Simulation summary

## amorphous InGaZnO4 of low density (5.53 g/cm³), In atom (bonded to 5 O; 3.40 Å from the defect) at an O vacancy holding one H (charge +1; as H on metal; the missing O was bonded to 3 In and 1 Ga; nearest metals Ga at 1.9 Å, In at 2.3 Å, In at 2.4 Å, In at 2.5 Å and In at 3.0 Å)
LAK on r2SCAN geometries results
remark: such values missed their lab check, which had only other elements; a learned potential made the glass
indium-115 quadrupolar coupling C_Q: -281 MHz